r2SCAN predicts that a Zn atom (neighbours O at 1.93, 1.99, 2.15 and 2.38 Å; H at 1.68 Å; nearest metal Zn at 2.62 Å; 1.68 Å from the defect) at an O vacancy holding two H (charge 0; as two H on metals; the missing O was bonded to 2 In and 2 Zn; nearest metals In at 2.1 Å, Zn at 2.2 Å, Zn at 2.4 Å, In at 2.8 Å and Zn at 3.0 Å) in amorphous indium-zinc oxide (1:2 In:Zn) (remark: such values missed their lab check; a learned potential made the glass; includes a lasting rearrangement of the glass) has a ⁶⁷Zn NMR quadrupolar coupling parameter C_Q of -19.3 MHz and a η_Q of 0.43.
LAK on r²SCAN geometries predicts that a Zn atom (bonded to 4 O; 3.97 Å from the defect) at an O vacancy holding one H (charge -1; as H on metal; the missing O was bonded to 2 Ga and 1 Zn; nearest metals Ga at 1.4 Å, Ga at 1.6 Å, Zn at 1.7 Å, Zn at 3.2 Å and Zn at 3.3 Å) in amorphous gallium-zinc oxide (1:5 Ga:Zn) (remark: such values missed their lab check; a learned potential made the glass; it may ionize in a larger cell; metals trap two of the electrons, and in HSE06 such forms are almost never as stable as charge +1) has a ⁶⁷Zn NMR quadrupolar coupling parameter C_Q of 20.4 MHz.
r2SCAN predicts that a Zn atom (with a share of the trapped electrons; neighbours O at 2.03, 2.08 and 2.09 Å; nearest metal Ga at 2.50 Å; 1.66 Å from the defect) at an O vacancy holding one H (charge -1; as H on metal; the missing O was bonded to 2 Ga and 1 Zn; nearest metals Zn at 1.7 Å, Ga at 1.7 Å, Ga at 2.1 Å, Zn at 3.4 Å and Ga at 3.5 Å) in amorphous gallium-zinc oxide (1:1 Ga:Zn) (remark: such values missed their lab check; a learned potential made the glass; metals trap two of the electrons) has a ⁶⁷Zn NMR quadrupolar coupling parameter C_Q of -16.7 MHz and a η_Q of 0.42.
HSE06 on r²SCAN geometries predicts that a Zn atom (neighbours O at 1.90, 1.93, 1.98 and 2.43 Å; nearest metal Zn at 2.82 Å; 3.81 Å from the defect) at an O vacancy (charge +2; the missing O was bonded to 2 Ga and 1 Zn; nearest metals Ga at 1.4 Å, Zn at 2.2 Å, Ga at 2.5 Å, Zn at 2.7 Å and Zn at 2.8 Å) in amorphous multicomponent oxide with In, Ga and Zn cations in a mole ratio of 2:1:3 (remark: such values missed their lab check; a learned potential made the glass; includes a lasting rearrangement of the glass) has a ⁶⁷Zn NMR quadrupolar coupling parameter C_Q of 34.4 MHz and a η_Q of 0.74.
LAK on r²SCAN geometries gives a Zn atom (bonded to 4 O; 3.42 Å from the defect) at interstitial H (charge -1; as H on metal; nearest metals Ga at 1.6 Å, Ga at 2.4 Å, Zn at 3.0 Å, Zn at 3.2 Å and Zn at 3.3 Å) in amorphous Ga-Zn oxide (Ga:Zn = 1:2) (remark: such values missed their lab check; a learned potential made the glass; usually not the lowest form at this charge; includes a lasting rearrangement of the glass) a ⁶⁷Zn NMR quadrupolar coupling parameter C_Q of 15.2 MHz.
r2SCAN predicts that a Zn atom (bonded to 4 O; 2.04 Å from the defect) at an O vacancy with one H 3.2 Å away (charge -1; as H on metal; the missing O was bonded to 4 Zn; the metals nearest to the vacant site are Zn at 1.5 Å, Zn at 1.6 Å, Zn at 2.0 Å, Zn at 2.7 Å and Zn at 3.2 Å) in amorphous indium-zinc oxide (1:3 In:Zn) (remark: such values missed their lab check; a learned potential made the glass; it may ionize in a larger cell; metals trap two of the electrons, and in HSE06 such forms are almost never as stable as charge +1; the sign means little, as η is near 1) has a ⁶⁷Zn NMR quadrupolar coupling parameter C_Q of 8.3 MHz and a η_Q of 0.93.